Computed values

Calculations on gaseous GaF3(NCMe) (name: (acetonitrile)trifluorogallium) with binary-encounter-Bethe (BEB) theory on Hartree-Fock orbitals with an ωB97M-V threshold (remark: not checked against measurements; its ionization threshold is unsure) yield a total ionisation cross section σ_ion for 200 eV electrons of 9.70 Å², a total ionisation cross section σ_ion for 500 eV electrons of 6.40 Å² and a total ionisation cross section σ_ion for 1000 eV electrons of 4.11 Å².
With binary-encounter-Bethe (BEB) theory on Hartree-Fock orbitals with an ωB97M-V threshold, we obtain for gaseous AsOF3 (name: trifluorooxoarsenic) (remark: not checked against measurements) a total ionisation cross section σ_ion for 200 eV electrons of 5.99 Å², a total ionisation cross section σ_ion for 500 eV electrons of 3.96 Å² and a total ionisation cross section σ_ion for 1000 eV electrons of 2.52 Å².
Calculations on gaseous PbF4 (name: lead tetrafluoride) with binary-encounter-Bethe (BEB) theory on Hartree-Fock orbitals with an ωB97M-V threshold (remark: not checked against measurements; too low, as an outer core shell is left out) yield a total ionisation cross section σ_ion for 200 eV electrons of 6.20 Å², a total ionisation cross section σ_ion for 500 eV electrons of 4.13 Å² and a total ionisation cross section σ_ion for 1000 eV electrons of 2.64 Å².
Calculations on gaseous BF2(OH) (name: difluoro(hydroxy)borane) with binary-encounter-Bethe (BEB) theory on Hartree-Fock orbitals with an ωB97M-V threshold (remark: not checked against measurements) yield a total ionisation cross section σ_ion for 200 eV electrons of 4.47 Å², a total ionisation cross section σ_ion for 500 eV electrons of 2.97 Å² and a total ionisation cross section σ_ion for 1000 eV electrons of 1.90 Å².
With binary-encounter-Bethe (BEB) theory on Hartree-Fock orbitals with an ωB97M-V threshold, we obtain for gaseous SnF2(OH)2 (name: difluorodihydroxotin) (remark: not checked against measurements) a total ionisation cross section σ_ion for 200 eV electrons of 7.17 Å², a total ionisation cross section σ_ion for 500 eV electrons of 4.61 Å² and a total ionisation cross section σ_ion for 1000 eV electrons of 2.90 Å².
Calculations on gaseous InF3(NCMe) (name: (acetonitrile)trifluoroindium) with binary-encounter-Bethe (BEB) theory on Hartree-Fock orbitals with an ωB97M-V threshold (remark: not checked against measurements; its ionization threshold is unsure) yield a total ionisation cross section σ_ion for 200 eV electrons of 10.6 Å², a total ionisation cross section σ_ion for 500 eV electrons of 6.94 Å² and a total ionisation cross section σ_ion for 1000 eV electrons of 4.41 Å².
With binary-encounter-Bethe (BEB) theory on Hartree-Fock orbitals with an ωB97M-V threshold, we obtain for gaseous SiF3(OMe) (name: trifluoro(methoxy)silane) (remark: not checked against measurements) a total ionisation cross section σ_ion for 200 eV electrons of 7.69 Å², a total ionisation cross section σ_ion for 500 eV electrons of 4.99 Å² and a total ionisation cross section σ_ion for 1000 eV electrons of 3.15 Å².
With binary-encounter-Bethe (BEB) theory on Hartree-Fock orbitals with an ωB97M-V threshold, we obtain for gaseous TiF3(OH) (name: trifluoro(hydroxo)titanium) (remark: not checked against measurements; Hartree-Fock's electronic state may differ from DFT's) a total ionisation cross section σ_ion for 200 eV electrons of 6.58 Å², a total ionisation cross section σ_ion for 500 eV electrons of 4.41 Å² and a total ionisation cross section σ_ion for 1000 eV electrons of 2.83 Å².